* Mn2ZrWO8 [Cmmm], (100) surface, 9.7 Å film: r²SCAN+rVV10 (remark: not the ground state) largest single-site spin moment (m_max) 4.162 μ_B
* strontium copper cobalt fluoride (SrCuCo2F8) [#65], (010) surface, 10.8 Å film: DFT-r2SCAN largest single-site spin moment (m_max) 2.755 μ_B
* anti-ThCr2Si2-type BiGd2O2(100), 3.9 Å film: DFT-HSE06 largest single-site spin moment (m_max) 6.904 μ_B
* MoNa4N2O2 [#2], Cl atom occupying an O lattice site (ClO) (4-fold site), 1 in 8: PBE0 (remark: doubtful: differences from other cells or methods may come from unequal k-meshes, smearings or other settings) largest single-site spin moment (m_max) 0.377 μ_B
* MgMoF6 [C2/m], sheet, 1 layer: DFT (LDA) largest single-site spin moment (m_max) 1.028 μ_B
* KCr5S8 [C2/m]: DFT-r2SCAN (remark: not the ground state) largest single-site spin moment (m_max) 2.910 μ_B
* FeTeO3F [P21/c], (001) surface, 6.2 Å film: DFT-PBEsol (remark: not the ground state) largest single-site spin moment (m_max) 3.644 μ_B
* nickel molybdenum oxide (Ni2Mo3O8) [#186], Sb atom occupying a Mo lattice site (SbMo), 1 in 6: DFT-r2SCAN largest single-site spin moment (m_max) 1.661 μ_B
* TiAu2Al [P4/mmm], (110) surface, 4.3 Å film: DFT (LDA) largest single-site spin moment (m_max) 0.834 μ_B
* ordered Hf0.5Ti0.5Br3 [#162]: HSE06+D3(BJ) largest single-site spin moment (m_max) 0.010 μ_B
* gadolinium bismuth oxide (GdBiO3) [#8]: DFT-PBEsol largest single-site spin moment (m_max) 6.777 μ_B
* Au3NiKC6N6 [#149]: DFT-PBEsol (remark: doubtful: it relaxed to a cell whose proportions differ from the given one's by over 8%) largest single-site spin moment (m_max) 1.569 μ_B